Computed values

| compound | symmetry | case | functional | remark | ²⁷Al C$_Q$ [MHz] | electric field gradient asymmetry parameter |
|---|---|---|---|---|---|---|
| alpha-Al2O3 | R-3c | Cl on O's site next to Zr on Al's site, charge +1, spin 1/2, about C1 symmetry, nucleus: Al with 5 O at 1.77 to 2.03 Å and 1 Cl at 2.13 Å, 4.09 Å from the atom with the most spin | HSE06 | the sign means little, as η is near 1 | -5.69 | 0.90 |